Simulation summary

r2SCAN+rVV10 run on Zn2SiO4 in non-crystalline form, reaction Zn-O + HF → Zn-F + H-O of one molecule with one Zn-O bond, representative Zn–O bond of 1.95 Å, attacked Zn 4-coordinated by O, leaving O bonded to 1 Si and 2 Zn at 109° and 135° to the bond, reactant complex with the molecule alongside (remark: a learned potential made the glass) finished: distance of the departing oxygen atom from the attacked zinc atom = 1.95 Å, separation between the Zn under attack and the incoming molecule's F = 4.12 Å, distance between the F of the molecule and the transferred H = 1.03 Å, distance between the leaving O and the transferred H = 2.80 Å
r2SCAN+rVV10 run on InGaZnO4 in non-crystalline form, reaction Zn-O + HCl → Zn-Cl + H-O of one molecule with one Zn-O bond, at one 1.97 Å bond picked for a low product, with the attacked Zn bonded to 4 O, and the leaving O to 2 Zn and 2 In at angles of 84°, 113° and 166° to the bond, in the product (remark: a learned potential made the glass; other bonds change too; the molecule falls apart with no barrier; the attacked bond doesn't fully break) finished: distance of the departing oxygen atom from the attacked zinc atom = 2.11 Å, separation between the Zn under attack and the incoming molecule's Cl = 2.68 Å, distance between the Cl of the molecule and the transferred H = 2.91 Å, distance between the leaving O and the transferred H = 1.00 Å